When Hf2TiS4Se2 (P3m1) is calculated with SevenNet-l3i5+D3(BJ) (machine-learned potential), the average volume per atom is 21.4 Å³ per atom.